crystal  symmetry  case  theory  remark  result
CaYAgS3  P21/m  -  HSE  -  volume per atom 22 Å³/atom
EuIrSn2  Cmcm  (001) face, thickness t = 3.7 Å  GGA-PBEsol  -  electronic DOS in a window of about ±0.2 eV centered on the Fermi energy 1.095 states/eV per atom; electron spin polarization in an energy window around EF 18.07 %; max. atomic spin moment ms 6.769 μ_B
Mo3GeSi5  Imm2  (010) face, thickness t = 9.6 Å  HSE  -  electronic DOS in a window of about ±0.2 eV centered on the Fermi energy 0.351 states/eV per atom
Sr3PtSn3  P-1  neutral N interstitial, 28-atom cell  r²SCAN  -  largest host-atom relaxation distance 0.231 Å
ordered Ti5Ta0.5Nb0.5Sb2  I-42m  -  PET-MAD-S 1.6 (machine-learned potential)  -  vt (polycrystal) 2.498 km/s; θD from the mean sound velocity 320.3 K
Ba2IrCuO6  Fm-3m  -  vdW-DF2  -  electronic DOS in a window of about ±0.4 eV centered on the Fermi energy 0.977 states/eV per atom; max. atomic spin moment ms 0.002 μ_B
AgGeSiP3  Cm  (010) surface, 5.6 Å film  r²SCAN  -  work function φ 5.4 eV
ordered PdTe0.5Se1.5  Pc  neutral antisite Se on the Pd sublattice (Se_Pd) (next to 4 Se and 2 Te), 24-atom supercell, referenced to the pure elements  GGA-PBEsol  -  defect formation enthalpy ΔHf 2.1 eV
Hf2NbGe  P4/mmm  neutral antisite Hf on the Ge sublattice (Hf_Ge), 32-site supercell  r²SCAN  -  mean outward relaxation of the nearest neighbours around the defect 0.067 Å; largest host-atom relaxation distance 0.124 Å
TiCu8  I4/mmm  -  HSEsol  -  electronic DOS in a window of about ±0.2 eV centered on the Fermi energy 0.488 states/eV per atom
Np2Se5  P42/nmc  -  TASK  -  electronic DOS in a window of about ±0.4 eV centered on the Fermi energy 0.757 states/eV per atom; electron spin polarization in an energy window around EF 83.37 %
Nb3Ag2  Fmmm  -  HSE  -  calculated energy band gap 0.0 eV
SrPtZn  P4/nmm  neutral Sr monovacancy (V_Sr), 24-atom supercell, referenced to the pure elements  r²SCAN  -  defect formation enthalpy ΔHf 2.8 eV
CaRh3Sn2  P6mm  neutral Ca monovacancy (V_Ca), 36-atom supercell, referenced to the pure elements  HSE  doubtful: it includes the strain energy of another functional's geometry  defect formation enthalpy ΔHf 3.9 eV
Nb2GaN  P63/mmc  (10-10) face, thickness t = 10.8 Å  r²SCAN  -  work function φ 4.1 eV
MnCo4Te6  R-3  -  r²SCAN  not the ground state; doubtful: the reference from which the result counts may be unsound  mixing enthalpy with respect to R-3 Co5Te6 and R-3 Mn5Te6 -27.87 meV per atom
Li18Th9As16Se2  R3m  dopants on mutually distant sites  r²SCAN+D4  doubtful: it includes the strain energy of another functional's geometry  pair association energy (negative favors association) 0.062 eV
Si4C3Sn  R3m  (11-20) face, thickness t = 5.0 Å  r²SCAN  -  average nearest-neighbor distance ⟨dNN⟩ 1.899 Å; film thickness (nucleus to nucleus) 4.445 Å; min. internuclear distance 1.613 Å
La2PtZn3Ga4  P-4m2  neutral Zn-on-La antisite, 30-atom cell  GGA-PBEsol  -  electronic DOS in a window of about ±0.4 eV centered on the Fermi energy 0.425 states/eV per atom
Mg2Au2Ag3  C2/m  -  r²SCAN  -  volume per atom 17 Å³/atom
HfZrRuRh  F-43m  neutral antisite Hf on the Zr sublattice (Hf_Zr), 32-atom supercell, referenced to the pure elements  GGA-PBEsol  -  defect formation enthalpy ΔHf -0.2 eV
MgLaPd  P-62m  (10-10) face, thickness t = 19.8 Å  HSE  -  work function φ 2.7 eV
Cd5ZnS5Te  P3m1  neutral Cd monovacancy (V_Cd) (site 5 of 5), 36-atom supercell, referenced to the pure elements  r²SCAN+D4  -  defect formation enthalpy ΔHf 1.8 eV
NbV5W4  P4/mmm  (110) face, thickness t = 4.3 Å  GGA-PBEsol  -  work function φ 4.7 eV